| crystal | symmetry | system | functional | remark | result |
|---|---|---|---|---|---|
| Cu₂In₄AsPSe₄ | C222 | - | r2SCAN | - | V/N 25.4 Å³/atom |
| Ge₃Sn₄ | P3̄m1 | - | r2SCAN | - | E_f 0.26 eV atom⁻¹ |
| Be₄HgTe₅ | I4̄m2 | - | PBEsol | without LO-TO splitting | highest Γ-point phonon frequency 514 1/cm |
| MgAg₂SiSe₄ | I4̄2m | - | PBEsol | - | VRH shear modulus G 14.68 GPa; isotropic Young's modulus in the Voigt–Reuss–Hill (VRH) scheme 40.54 GPa; C11 69.38 GPa; C12 51.60 GPa; C13 50.08 GPa |
| Sc₅P₄S | I4/mmm | - | r2SCAN | - | a 3.746 angstrom; lattice parameter c 26.48 angstrom; mass density 3.404 g cm⁻³; mean NN distance 2.618 angstrom; minimum first-shell coordination distance d_min of Sc 2.603 angstrom; longest Sc bond length in the first coordination shell 2.692 angstrom |
| AuInSTe | R3m | - | TASK | doubtful | mean Fermi speed 4.431 10⁵ m/s |
| Ba2RuBiO6 | Fm-3m | - | PBEsol+SOC | not the ground state | maximum spin magnetic moment on a single atom 1.934 μ_B; maximum magnitude of the site-projected orbital moment 0.026 μ_B |
| ZnLuAlS₄ | I4̄ | - | PET-OMAD-S+D3(BJ) (machine-learned potential) | - | E_f -1.26 eV atom⁻¹ |
| ScSb | Pm3̄m | - | LAK | doubtful | mean Fermi speed 3.218 10⁵ m/s |
| MgCd3SSe3 | P3m1 | -4.5% biaxial strain in the (0001) plane, other dimensions held | PBEsol | - | electron effective mass 0.12 mₑ |
| CS₂ | P4₂/mnm | - | r2SCAN-L | doubtful | hole conductivity effective mass (directional harmonic mean) 1.296 mₑ |
| ZrTiPd2Si4 | Pm | +1.5% biaxial strain in the (001) plane, other dimensions held | r2SCAN | - | mean NN distance 2.508 angstrom; minimum first-shell coordination distance d_min of Ti 2.535 angstrom; longest Ti bond length in the first coordination shell 2.949 angstrom |
| RbFeF₆ | R3̄m | uud spin arrangement | HSE06 | - | net spin moment 0.12 Bohr magnetons per atom |
| Ge₃Si₂C | P3m1 | - | rMS-RPBEl | - | density of electronic states g(E) within roughly 0.4 eV on either side of the Fermi level 0.111 states/eV per atom |
| VZrCN | R3m | uniaxial strain ∥ [0001]: -1% | PBEsol | - | density of electronic states g(E) within roughly 0.2 eV on either side of the Fermi level 0.445 states/eV per atom; mean Fermi speed 4.101 10⁵ m/s; E_strained − E_unstrained 1.349 meV atom⁻¹; longitudinal stress in uniaxial tension (+) or compression (−) -4.136 GPa |
| Cu₂HgSnTe₄ | I4̄2m | uniaxial ε_[001] = +2.4%, ε⊥ = 0 | r2SCAN | - | mean NN distance 2.665 angstrom; minimum first-shell coordination distance d_min of Sn 2.830 angstrom; longest Sn bond length in the first coordination shell 2.830 angstrom |